crystal  space group  system  method  remark  result
Zn2VN3  Cmc21  Li on Zn's site, in equilibrium with the phases into which the crystal would decompose  r2SCAN with HSE06 band edges  -  formation energy in the +1 charge state with the Fermi level at the valence band maximum 2.85 eV; formation energy in the 0 charge state with the Fermi level at the valence band maximum 2.21 eV; formation energy in the -1 charge state with the Fermi level at the valence band maximum 2.26 eV
F2 O1 Te1(1 0 -1)  P21  outermost layer F, subsurface F, 2 Te and O  DFT (r2SCAN)  -  outward relaxation of surface F atoms relative to the slab center 0.10 Å
4H-silicon carbide  -  As–vacancy complex (As_Si–Vac_C)  hybrid DFT (HSE06)  -  charge-state transition level (3+/2+) referenced to the VBM 0.74 eV; charge-state transition level (3+/2+) under the CBM 2.40 eV; charge-state transition level (2+/+) referenced to the VBM 0.85 eV; charge-state transition level (2+/+) under the CBM 2.29 eV; charge-state transition level (+/0) referenced to the VBM 2.04 eV; charge-state transition level (+/0) under the CBM 1.10 eV
LiNb0.75Ta0.25O3  R3c  substitutionally disordered alloy  DFT (r2SCAN)  -  volume per atom 10.6 Å³ per atom
wurtzite GaN  P63mc  Fe on Ga's site next to interstitial N  hybrid DFT (HSE06)  -  total magnetization for charge state q = +2 4 μB; total magnetization for charge state q = +1 3 μB; total magnetization for charge state q = 0 4 μB; total magnetization for charge state q = -1 3 μB
Bi2 Ca1 O6(11-21)  P-31m  outermost layer half a layer of Bi, subsurface O  DFT (r2SCAN)  -  computed E_gap at the surface 0.71 eV
Na2CN2  C2/m  (001) surface, ending in Na over N  DFT (r2SCAN)  -  outward relaxation of surface Na atoms relative to the slab center -0.07 Å
Ca1 Sn1 Zn1(0001)  P63/mmc  outermost layer half a layer of Ca, subsurface ZnSn  DFT (r2SCAN)  -  mean tensile surface stress (τ11 + τ22)/2 -0.5 N/m
SrCaPd  P21/m  -  r2SCAN+rVV10  -  computed monolayer band gap 0.00 eV
Cu2 Mg1 S3 Se1 Si1  Cm  Al on the Mg site  r2SCAN with HSE06 band edges  -  charge-state transition level (+/0) referenced to the VBM 2.22 eV; charge-state transition level (+/0) under the CBM 0.47 eV; charge-state transition level (0/-) referenced to the VBM 2.44 eV; charge-state transition level (0/-) under the CBM 0.24 eV
perovskite calcium zirconium sulfide  Pnma  Nb on the Zr site  r2SCAN with HSE06 band edges  further charges may be stable  luminescence band width at 300 K for capture of a hole by the defect with charge 0 0.32 eV
Ba2 Bi1 Ir1 O6  P-1  -  DFT (r2SCAN)  -  volume per atom 15.3 Å³ per atom